Simulation summary

Hf7TiC8 (space group R-3m), W substituting for Hf (site 2 of 4), 1 in 21
functional: r²SCAN
ΔE_sub: 2.01 eV

In3Al4P6As (space group Cm), neutral In vacancy (site 2 of 3), 42-atom cell
functional: r²SCAN
mean outward displacement of first-shell atoms from the defect site: -0.122 angstrom
maximum host-atom displacement: 0.276 angstrom

Hf2FePdSb2 (space group I-42d, No. 122)
functional: PBEsol
E_form: -0.69 eV atom⁻¹

Sr2IrPtSn4 (space group Amm2)
functional: SevenNet-l3i5 (machine-learned potential)
E_form: -0.66 eV atom⁻¹